Calculated properties

formula; case; theory; remark; result
LiF (100); ligand transfer F* + CF3COOH → CF3COO* + HF, which hands CF3COO to a top Li atom (originally bonded to 5 F), A = 1.18 nm² per surface cell; HSE06-D3(BJ)//r2SCAN+rVV10; not checked against measurements; binding energy of the reactant on the surface before reaction (negative if bound) -0.74 eV
β-Si3N4(0001) with 6.0 NH2 and 6.0 NH per nm²; "etch step (*N)2SiF2 + PF3(g) → (*N)SiF3 + *N(PF2) (PF3 breaking the Si-N back bond; once the site has reacted with 1 HF; the site also has a dative bond to *NH2), 1.50 nm² cell"; rev-vdW-DF2//r2SCAN+rVV10; not checked against measurements; initial-state adsorption energy E_ad (negative for binding) -0.39 eV
(101)-oriented alpha-cristobalite SiO2 with a silanol number of 4.9 OH/nm2 (all single silanols); "reaction O-Pd(acac)* + HCOOH → O-Pd(O2CH)* + Hacac (co-reactant's ligand exchange; following O-H* + Pd(acac)2 → O-Pd(acac)* + Hacac; the grafted Pd is bonded to one O and one OH of the surface), lateral cell size 1.63 nm²"; r2SCAN+rVV10; not checked against measurements; "reactant E_ad (negative for exothermic adsorption) -0.94 eV; ΔE_rxn (separated reactants → separated products, best site found) 0.91 eV; energy of the adsorbed products relative to the separated reactants, prior to desorption 0.39 eV"
germanium (100) surface in the 2×1 reconstruction with one hydrogen atom at each end of every dimer; etch step (*Ge)2(*GeH)Ge(CH3) + HCl(g) → (*Ge)2GeCl(CH3) + *GeH2 (HCl breaking the Ge-Ge dimer bond), 1.28 nm² slab model; HSE06-D3(BJ)//r2SCAN+rVV10 with a ωB97M-V cluster correction; not checked against measurements; "initial-state adsorption energy E_ad (negative for binding) -0.15 eV; energy change on forming the product from the separated reactants -0.51 eV"